When the V_B defect in h-BN (expt. lattice, Q = -1, spin state S = 1, point symmetry ≈ D3h (-6m2)) is calculated with PBEsol on HSE06 geometries, the total spin population on the B atoms is 0.07 electrons and the total spin population on the N atoms is 1.93 electrons. We ran PBEsol on HSE06 geometries on B on Si's site next to B on Si's site in 4H-SiC (P63mc) (4H polytype, charge -1, spin 1/2, on the hexagonal site of Si and the hexagonal site of Si, about C1 symmetry) and found that its total spin population on the B atoms is 0.05 electrons, its total spin population on the C atoms is 0.86 electrons and its total spin population on the Si atoms is 0.09 electrons. When B on Si's site next to N on Si's site in diamond cubic Si (Fd-3m) (charge -1, spin 1/2, about C3v symmetry) is calculated with DFT-HSE06 (remark: sensitive to the k-mesh), the total spin population on the B atoms is 0.42 electrons, the total spin population on the N atoms is 0.03 electrons and the total spin population on the Si atoms is 0.55 electrons.